{"compound": "V5Cr3", "space_group": "P4/mmm, No. 123", "system": "uniaxial [110] strain of +2%", "method": "mBEEF", "reflectance at 589 nm [%]": 59.24, "refractive index at 589 nm": 3.802, "k at 589 nm": 3.775, "refractive index at 193 nm": 0.584, "k at 193 nm": 2.414}
{"compound": "Mg2InSbO6", "space_group": "R3, No. 146", "system": "uniaxial [0001] strain of -1%", "method": "HSE06+BSE", "reflectance at 589 nm [%]": 11.07, "refractive index at 589 nm": 1.997}
{"compound": "Sn2PN3", "space_group": "P21", "method": "PBEsol", "reflectance at 589 nm [%]": 38.37, "refractive index at 589 nm": 3.440, "k at 589 nm": 1.617, "refractive index at 193 nm": 1.970, "k at 193 nm": 2.074}
{"compound": "Ti3Rh2Cu2Al", "space_group": "Pmm2", "method": "r2SCAN", "reflectance at 589 nm [%]": 53.49, "refractive index at 589 nm": 3.155, "k at 589 nm": 3.142, "refractive index at 193 nm": 1.251, "k at 193 nm": 2.106}
{"compound": "FeNiHf2O6", "space_group": "R3, No. 146", "method": "r2SCAN", "remark": "doubtful: the run may have ended in a false, metastable or unconverged electronic or spin state", "reflectance at 589 nm [%]": 13.77, "refractive index at 589 nm": 2.176, "k at 589 nm": 0.084, "refractive index at 193 nm": 2.307}
{"compound": "La2FeNiO6", "space_group": "R-3, No. 148", "method": "PBEsol", "remark": "doubtful: the cells may be in different spin or electronic states, so their differences needn't come from the stated change", "reflectance at 589 nm [%]": 25.24, "refractive index at 589 nm": 1.718, "k at 589 nm": 1.343, "refractive index at 193 nm": 2.124, "k at 193 nm": 1.246}
{"compound": "TaAg", "space_group": "Pm-3m, No. 221", "system": "using the TaRu cell parameters", "method": "SCAN", "reflectance at 589 nm [%]": 57.79, "refractive index at 589 nm": 2.505, "k at 589 nm": 3.384, "refractive index at 193 nm": 2.636, "k at 193 nm": 2.084}
{"compound": "In2O3 (diindium trioxide)", "space_group": "P6_3mc, No. 186", "system": "pressure: 12 GPa", "method": "mBEEF", "reflectance at 589 nm [%]": 17.46, "refractive index at 589 nm": 2.320, "k at 589 nm": 0.469, "refractive index at 193 nm": 2.000, "k at 193 nm": 0.816, "experiment": "In2O3 (cubic, Tl2O3 type, Ia-3) at ambient pressure: refractive index 2.08 (at 589.3 nm)"}